Computed values

Q: What does PBEsol on HSE06 geometries give for S on Si's site next to interstitial H in diamond cubic Si (space group Fd-3m) (charge 0, spin 1/2, about C3v symmetry, nucleus: Si with 1 S at 2.33 Å and 3 Si at 2.34 to 2.35 Å, with the most spin, mean of 3 alike) (remark: the cell is far too small for this state; the isotropic part lacks core polarization)?
A: The isotropic ²⁹Si hyperfine coupling a is -23.2 MHz and the axial ²⁹Si hyperfine coupling b (A∥ = a + 2b) is -6.49 MHz.

Q: What does PBEsol on HSE06 geometries give for the complex formed by a Sn dopant on a Si site and Na in an interstitial position (Sn_Si–Naᵢ) in alpha-quartz silica (charge 0, spin 1/2, about C1 symmetry, nucleus: Si with 4 O at 1.60 to 1.63 Å, 3.11 Å from the atom with the most spin) (remark: the isotropic part lacks core polarization)?
A: The isotropic ²⁹Si hyperfine coupling a is 6.61 MHz and the axial ²⁹Si hyperfine coupling b (A∥ = a + 2b) is -0.57 MHz.